DFT results

1T-TaSe2 (biaxially strained by -2.25% in the (0001) plane) was studied in r2SCAN+rVV10, where its lowest zone-center optical phonon frequency (negative if imaginary) equals 154.1 cm⁻¹.
CdSiCS (P3m1) (-1.5% uniaxial deformation along [0001]) was studied in SevenNet-0 (machine-learned potential), where its lowest zone-center optical phonon frequency (negative if imaginary) equals 95.66 cm⁻¹.
GaCr3O (Pm-3m) (under 5 GPa) was studied in SevenNet-l3i5 (machine-learned potential), where its lowest zone-center optical phonon frequency (negative if imaginary) equals -329.1 cm⁻¹.
wurtzite GaSb (+2.4% uniaxial deformation along [11-20]) was studied in SevenNet-l3i5 (machine-learned potential), where its lowest zone-center optical phonon frequency (negative if imaginary) equals 42.83 cm⁻¹.
Within DFT-PBE, SrBaPI (R3m) is found to have a lowest zone-center optical phonon frequency (negative if imaginary) of 53.35 cm⁻¹.
SnRuSr2O6 (P4/mmm) was studied in MACE-MPA-0 (machine-learned potential), where its lowest zone-center optical phonon frequency (negative if imaginary) equals -160.1 cm⁻¹.
Within DFT-PBE, hexagonal close-packed Li is found to have a lowest zone-center optical phonon frequency (negative if imaginary) of 110.1 cm⁻¹.
AlLaO3 (P3m1) was studied in SevenNet-0+D3(BJ) (machine-learned potential), where its lowest zone-center optical phonon frequency (negative if imaginary) equals 98.81 cm⁻¹.